Calculated properties

| Crystal | Space group | System | Functional | Frequency at which the normalised accumulated lattice thermal conductivity reaches 50% [cm-1] | Frequency at which the normalised accumulated lattice thermal conductivity reaches 90% [cm-1] |
|---|---|---|---|---|---|
| VO2F | Cc | at 600 K | r2SCAN | 117 | 757 |
| Ca4SiN4 | P2_1/c, #14 | at a temperature of 600 K | r2SCAN | 64 | 242 |
| MgBeTe2 | I-42d, #122 | at a temperature of 300 K | r²SCAN+rVV10 | 48 | 97 |
| Hf2TiNi2Rh2As4 | Pm | at 600 K | r2SCAN | 47 | 87 |
| Ca2P2S6 | P2_1/c, #14 | at a temperature of 300 K | r2SCAN | 46 | 129 |
| Ba3Ga3TaSi2O14 | P321 | at 300 K | r2SCAN | 45 | 137 |
| CaV2O(PO4)2 | Pnma, #62 | at a temperature of 600 K | r²SCAN+U | 89 | 375 |
| SrAlSiH | P3m1, #156 | at a temperature of 600 K | r2SCAN | 80 | 271 |
| Cs2BeCrS4 | Fddd, #70 | at a temperature of 300 K | r²SCAN+rVV10 | 39 | 222 |
| Cu | - | at a temperature of 300 K | r2SCAN | 140 | 195 |
| NaInO2 | R-3m, #166 | at a temperature of 600 K | r2SCAN | 98 | 200 |
| K2SiP2 | Ibam, #72 | at a temperature of 300 K | r²SCAN+rVV10 | 60 | 278 |
| CaFe2(P2O7)2 | P-1, #2 | at a temperature of 300 K | r²SCAN+U | 71 | 253 |
| BaNbF7 | P2_1/m, #11 | at a temperature of 300 K | r2SCAN | 55 | 465 |
| Cu2ZnSnS4 | I-42m, #121 | at a temperature of 300 K | r2SCAN | 40 | 82 |
| InGa3As4 | P-43m | at 300 K | r²SCAN+rVV10 | 47 | 118 |